At the DFT-LDA level, the (010) surface of InGa₂P₂Sb (#44) (10.3 Å slab) shows an electron affinity of 4.45 eV.

According to TPSS, CoPd₃Zr₂Si₄ (#21) (remark: doubtful: it includes the strain energy of another functional's geometry) has an energy of mixing from Co2ZrSi2 and Pd2ZrSi2 in the I4/mmm structure of 25.64 meV/atom.

According to PBE0, CuTa₂O₆ (#44) (remark: doubtful) has a calculated widest gap near the Fermi level of 3.950 eV. Measurements on CuTa2O6 (phase not stated) find a band gap of 2.4 eV.

At the r²SCAN level, a neutral Pt-on-Sn antisite (next to 4 S and 2 Se) in SnPtS3Se (C2/m) (48-atom cell, from the pure elements) shows a defect formation energy of -0.04 eV.

According to HSE, neutral V(P) (site 3 of 4) in In₈P₇As (#47) (32 atoms/cell) has a density of states within about 0.4 eV of the Fermi level of 0.262 states/eV per atom.

According to HISS, an atomically thin sheet of CoSb₂O₃Br₂ (#2) (1L) (remark: not the ground state) has an ionization energy of 7.32 eV.

According to GGA-PBEsol, the (10-10) surface of CdCo2F6 (P-31m) (13.4 Å film) has an ionization energy of 5.13 eV.

According to HSE, a neutral Ti interstitial in Ti2S3 (P-31c) (40-atom cell, Ti-rich) (remark: doubtful: it includes the strain energy of another functional's geometry) has a defect formation energy of -0.92 eV.

At the DD-RSH-CAM level, Mg₂HgSe₂Te (#36) shows a calculated band gap of 2.46 eV.

At the GGA-PBEsol level, CuNi₃V₄O₁₄ (#1) (remark: doubtful) shows a net moment of 0.23 μB/atom.

At the TASK level, the (100) surface of HfAsP (#129) (10.7 Å slab) shows a work function of 4.11 eV.

According to HSE, the (101) surface of Zr₄CoPd (#124) (4.1 Å slab) (remark: doubtful: it includes the strain energy of another functional's geometry) has a surface energy of 1.74 J/m2.

At the GGA-PBEsol level, C(N) in ScInN₂ (#115) (1 out of 16) shows a net spin moment of the cell of 1 μB and a largest spin moment on one atom of 0.534 μB.

At the r²SCAN level, a (001) film of LaBiO4 (about 10 Å thick (on the ordered crystal's own axes), with Se for the outermost O) shows an electron affinity of 5.40 eV.

According to BEEF-vdW, NaCl-type PuBi (remark: not the ground state) has a net moment of 2.55 μB/atom.

According to GGA-PBEsol, the (010) surface of In2GaAl2As5 (Imm2) (6.2 Å film) has a surface energy of 0.72 J/m2.